Simulation summary

Formula & Case & Functional & Remark & Mean bond angle at the anions that join octahedra [degrees] & Largest deviation of a cell angle from 90° [degrees] \\
\hline
perovskite CaTiO3 with 1 Nd for Ca and 1 Al for Ti in 8 formula units & one quasi-random cell, stress-free, space group P1, pseudocubic axes a ≤ b ≤ c & DFT-LDA & not checked against measurements; the perovskite cell's tilts and polarity may come from its cation order & 154.3 & 0.9 \\